crystal; symmetry; case; theory; remark; result; experiment
Mn₂FeTe₃; #155; -2.25% (0001) biaxial strain, out-of-plane dimension fixed; GGA-PBE; -; magnetic moment per atom 1.5 Bohr magnetons per atom; -
HfAl; P4/mmm; -; PET-MAD-S 1.6 (machine-learned potential); -; "VRH shear modulus G 62.15 GPa; aggregate Young's modulus Y (VRH) 157.7 GPa; stiffness matrix element C11 190.5 GPa; stiffness matrix element C12 64.77 GPa; stiffness matrix element C13 86.28 GPa; stiffness matrix element C33 165.7 GPa"; -
Sn₃SiS₂Se₆; #164; -; PET-OMAD-S+D3(BJ) (machine-learned potential); without LO-TO splitting; maximum zone-center phonon frequency (no LO-TO splitting) 419 cm^-1; -
rock-salt HfN; -; biaxially strained by -0.5% in the (001) plane; r²SCAN; -; "DOS within ~0.2 eV of E_F 0.289 states/eV per atom; average band velocity magnitude at E_F 11.30 10⁵ m/s"; -
SrCaAsI; #25; biaxially strained by -0.5% in the (001) plane; r²SCAN; -; maximum first-shell Ca–neighbour separation r_max 2.789 Å; -
Pd; #225; -; WC; -; compression modulus 201 GPa; bulk modulus = 189 GPa (isothermal)
AgCu₂Sb; #166; under 4.5 GPa pressure; r²SCAN; -; volume per atom 16 Å^3/atom; -
Ba₂HfPbO₆; #123; -; MACE-MPA-0 (machine-learned potential); without LO-TO splitting; maximum zone-center phonon frequency (no LO-TO splitting) 645 cm^-1; -
W₅Ta; #65; -; GGA-PBE; without LO-TO splitting; maximum zone-center phonon frequency (no LO-TO splitting) 211 cm^-1; -
Al₃PAs₂; #8; -; GGA-PBE; -; volume per atom 23 Å^3/atom; -
Ba₂ZrTiO₆; #225; initial symmetry R3m; GGA-PBEsol; -; formation energy -3.3 eV per atom; -
YSc₂InN₄; #10; uniaxially strained by -1% along [001]; GGA-PBE; doubtful; "orientationally averaged electronic relative permittivity ε_r,∞ 10.08; long-wavelength index of refraction (isotropic average) 3.175"; -
half-Heusler YNiBi; F-43m; -; LDA (VWN); -; calculated band-gap energy 0.2 eV; -
ZrSiO₄; #113; in the GeSiO₄ lattice; GGA-PBEsol; -; "mean nearest-neighbour distance 1.746 Å; mean distance d_avg of the 6 nearest atoms from the Zr site 1.973 Å"; -
TaNbP₂; #187; -; PET-OMat-S (machine-learned potential); doubtful: it relaxed to a cell whose proportions differ from the given one's by over 8%; formation energy -0.7 eV per atom; -
Mo₂V₂S₅Se₃; #156; +1.6% [11̄00] uniaxial strain, lateral dimensions fixed; PBE+D3(BJ); -; magnetic moment per atom 0.1 Bohr magnetons per atom; -